DFT results

compound & symmetry & case & method & remark & result \\
\hline
Rh(CH$_{2}$CHCH$_{2}$)$_{2}$ + H → Rh(CH$_{2}$CHCH$_{2}$) + CH$_{3}$CHCH$_{2}$ reaction with all species adsorbed on Rh(111) & - & - & harmonic transition-state theory on RPBE//rev-vdW-DF2 & the saddle is only one stage's, and another may be higher; DFT didn't follow the whole path & log10 of the forward rate constant in s⁻¹ (200 °C, per site at unit coverages) 4.4; log10 of the forward rate constant in s⁻¹ (300 °C, per site at unit coverages) 5.9; log10 of the forward rate constant in s⁻¹ (400 °C, per site at unit coverages) 7.0; log10 of the backward rate constant in s⁻¹ (300 °C, per site at unit coverages) 3.8 \\
splitting of SiH$_{3}$OCH$_{3}$* into CH$_{3}$O* and SiH$_{3}$* on the TaSi$_{2}$(10-12) surface with silicon as the outermost layer & - & - & rev-vdW-DF2 & this method missed its lab check & activation barrier from the adsorbed reactant 0.16 eV; energy of the transition state relative to the gas-phase reactant -1.03 eV \\
Q³ α-cristobalite SiO$_{2}$(101) surface (4.9 SiOH nm⁻²) & - & band of the bend of OH bonded to Si (one mode per cell) at the reacting site after the step O-H* + Hf(NEtMe)4 → O-Hf(NEtMe)3* + HNEtMe, supercell cross-section 1.6 nm² & rev-vdW-DF2 & such values missed their lab check in r2SCAN+rVV10; the product may have lower forms & harmonic wavenumber 1242 cm-1 \\
O solute at the Σ5(210)[001] STGB in bcc Mo & - & one impurity atom per 0.89 nm² & r2SCAN & not checked against measurements & free-surface segregation energy from an interstitial site in bulk Mo (negative if bound) (solute at its most stable site on either fracture surface) -4.87 eV \\
hydroxylated rutile SnO2(110), with 4.7 terminal OH and 4.7 bridging OH per nm², after replacing 2.3 OH per nm² by F & - & reaction OH(surface) + 1/2 F2(g) → F(surface) + 1/2 O2(g) + 1/2 H2(g), 1.29 nm^2 surface supercell & RPBE//r²SCAN+rVV10 & not checked against measurements; sensitive to the slab's thickness & mean reaction energy (from zero up to this coverage) -0.65 eV \\
epsilon-Cu3Sn & Pmmn & r2SCAN structure, axes a < c < b & r²SCAN + Boltzmann transport with a constant mean free path & this method missed its lab check & ordinary weak-field Hall coefficient at 295 K (negative if electron-like) (field along a) 1.04 ×10⁻¹⁰ m³/C; ordinary weak-field Hall coefficient at 295 K (negative if electron-like) (field along b) 1.14 ×10⁻¹⁰ m³/C; ordinary weak-field Hall coefficient at 295 K (negative if electron-like) (field along c) 1.66 ×10⁻¹⁰ m³/C; ordinary weak-field Hall coefficient at 295 K (negative if electron-like) (averaged over directions) 1.28 ×10⁻¹⁰ m³/C \\
wurtzite Al$_{0.67}$Sc$_{0.33}$N(0001) thin-film capacitor with its top and bottom Pt(111) electrodes shorted together & - & 8 cation planes thick, ordered alloy with zigzag chains of the rarer cation, fcc Pt strained to fit the film, abrupt single-domain model, with 2/3 N added for each outermost cation at its top interface & PBEsol with a finer k-mesh on r²SCAN+rVV10 geometries & not checked against measurements; an electrode reconstructed & energy difference between the polarities (polarized up minus down) -0.64 J/m² \\
amorphous Ga-Zn mixed oxide with a molar Ga-to-Zn ratio of 1:5 & - & Zn atom (with a share of the trapped electrons; neighbours O at 1.95 and 2.11 Å; H at 2.01 Å; nearest metal Ga at 2.39 Å; 1.44 Å from the defect) at an O vacancy holding one H (charge -1; as H on metal; the missing O was bonded to 1 Ga and 3 Zn; nearest metals Zn at 1.4 Å, Zn at 1.9 Å, Zn at 2.0 Å, Ga at 2.3 Å and Zn at 3.3 Å) & HSE06 ΔSCF on r²SCAN geometries & not checked against measurements; a learned potential made the glass; it may ionize in a larger cell; metals trap two of the electrons, and in HSE06 such forms are almost never as stable as charge +1; without the cell's charged background, about 0.2 eV higher per unit of positive charge & core-level Zn 2p binding-energy shift (relative to its element's mean in the defect-free film) 0.09 eV \\
Si & - & complex formed by a Si vacancy and S on a lattice site, charge +1, spin 1/2, about Cs symmetry, nucleus: S with 3 Si at 2.31 to 2.32 Å, part of the defect, 4.03 Å from the atom with the most spin & DD-PBE0 on HSE06 geometries & rough, as it's sensitive to the k-mesh; the isotropic part lacks core polarization & isotropic ³³S hyperfine coupling a 2.63 MHz; axial ³³S hyperfine coupling b (A∥ = a + 2b) 0.32 MHz \\
second transition state in the aqueous oxidation of the Si-Si bond of SiH2(OH)-Si(OH)3 (a cluster model of silicon) by H2O2 & - & 3 further explicit waters, etchant at 1 mol/L, multistep oxidation; at this point: Si-O forms, Si-Si breaks, O-O breaks and H transfer & ωB97M-V/SMD//B3LYP-D4 & - & Si-Si Wiberg bond order (bond to the leaving group) 0.70; intrinsic atomic orbital charge on the central Si 0.93 e; intrinsic atomic orbital charge on the leaving Si 1.43 e \\
amorphous form of InGaZnO$_{4}$ & - & In atom (bonded to 6 O; 3.03 Å from the defect) at interstitial H (charge +1; as a hydroxyl; nearest metals In at 2.4 Å, In at 2.6 Å, Ga at 2.9 Å, In at 3.0 Å and Ga at 3.1 Å) & r2SCAN & not checked against measurements; a learned potential made the glass; without the cell's charged background, about 0.2 eV higher per unit of positive charge; with the core hole its sign may differ & initial-state In 1s binding-energy shift (relative to its element's mean in the defect-free film) -0.29 eV; initial-state In 1s binding-energy shift (relative to the same atom without the defect) 0.06 eV \\
gaseous PH2Me & - & name: methylphosphine & r²SCAN-D4//ωB97X-D3(BJ) & this method's mean absolute error is over its lab check's limit & vertical ionization energy 9.46 eV \\